compound, space group, theory, remark, magnetic moment per atom [μB/atom]
rutile-type zirconium oxide, -, HSE06 hybrid DFT, -, 0.00
MgNbFe4, "F-43m, cubic", r2SCAN meta-GGA, -, 1.19
YMn8Fe4, "Cm, monoclinic", r2SCAN meta-GGA, -, 0.11
Ni5Pd4, "I4/mmm, tetragonal", r2SCAN meta-GGA, -, 0.61
Ti8O13, "R-3, rhombohedral", r2SCANh, -, 0.00
CaCu2O4, "I4_1/a, tetragonal", r2SCAN+U+rVV10, -, 0.00
Ba3V2O3S4, "P6_3, hexagonal", r2SCAN+rVV10, the magnetic order is undecided, 0.17
Li2Pt2Sn, P-3m1, r2SCAN+rVV10, -, 0.00